DFT results

formula & system & functional & remark & result \\
\hline
4H-carborundum & Mn interstitial defect, 4H polytype, charge +1, no free-carrier scattering, averaged over directions & r2SCAN + T-matrix and Boltzmann transport & this method missed its lab check on dopants that give free carriers; the defect's scattering is probably a little low & defect concentration for a 10% reduction in lattice thermal conductivity at room temperature 7e+18 per cm³; defect concentration for a 50% reduction in lattice thermal conductivity at room temperature 1.1e+20 per cm³ \\
Sr-doped α-PbO2-type TiO2 (1 Sr_Ti + 1 V_O per 16 f.u.) & lowest arrangement found, stress-free & r2SCAN+rVV10 & this method missed its lab check; the rutile cell is partly reconstructed; the rutile cell can't hold a distortion that may lower it; the α-PbO2-type cell is partly reconstructed; these methods wrongly put other TiO2 phases below rutile; the α-PbO2-type cell's phonons weren't tested & energy relative to rutile -63.4 meV per formula unit \\